First-principles data

| formula | space group | case | functional | ε(0/1+) − E_v [eV] | E_c − ε(0/1+) [eV] | ε(1-/0) − E_v [eV] | E_c − ε(1-/0) [eV] |
|---|---|---|---|---|---|---|---|
| Ba₂SrAs₄ | Fdd2, No. 43 | arsenic-site tin, site multiplicity 16, Wyckoff letter b, coordinates 0.08, 0, 0.01 | HSE06 | 0.07 | 1.11 | 0.71 | 0.47 |